Simulation summary

At the ωB97X-D3(BJ) level, the oxidative addition PtCl2(CO)2(g) + H2S(g) → PtH(SH)Cl2(CO)2(g) shows a Hirshfeld charge on the Pt in the product of 0.41 e.

At the ωB97X-D3(BJ) level, Pt(CH3)2(CO)2 + SiCl2 → Pt(SiCl2CH3)(CH3)(CO)2 (insertion, gas phase) shows a Hirshfeld charge on the Pt in the product of 0.18 e and a Hirshfeld charge on the Si in the product of 0.21 e.